{"compound": "HfTi3Ni3Si5", "space_group": "Pm", "system": "neutral silicon-on-titanium antisite defect (next to 3 Ni, 7 Si and 2 Ti), 24-atom cell", "method": "DFT (PBEsol)", "remark": "doubtful: a label or description may not fit the structure that was computed", "electronic DOS in a window of about ±0.4 eV centered on the Fermi energy [states/eV per atom]": 0.582}